DFT results

## layered hexagonal (held flat) Al0.67Sc0.33N with Hf on 4.17% of the cation sites and C on 4.17% of the anion sites, stress-free, one quasi-random Al30Sc16Hf2C2N46 cell
r2SCAN results
remark: not checked against measurements
relative energy with respect to the wurtzite phase: 84.1 meV per formula unit

## CH₂CCHC(CH₂)O adsorbed on Al/Cu-terminated η2-CuAl(001) (axes b < c < a)
rev-vdW-DF2 results
remark: this method missed its lab check
ΔE_form with CH₄, H₂O and H₂ gases as the energy reference: 4.45 eV

## amorphous InGaZnO_x (In/Ga/Zn molar ratio 5/1/3), O atom (bonded to 3 In and 1 Zn at 1.94 to 2.28 Å), defect-free, quenched sample 6
HSE06 on r2SCAN geometries results
remark: such values missed their lab check; a learned potential made the glass
¹⁷O QCC (C_Q): -1.77 MHz

## alpha-quartz germanium oxide, Hᵢ–N_O pair, charge +1, spin 1/2, about C1 symmetry, nucleus: O with 2 Ge at 1.73 to 1.75 Å, 2.73 Å from the atom with the most spin
DD-PBE0 on HSE06 geometries results
¹⁷O isotropic hyperfine coupling constant: -8.30 MHz
anisotropic part b of the ¹⁷O hyperfine interaction (A∥ = a_iso + 2b): -4.50 MHz
¹⁷O quadrupole coupling constant: -7.51 MHz
Voronoi atomic spin population ρ: 0.022 electrons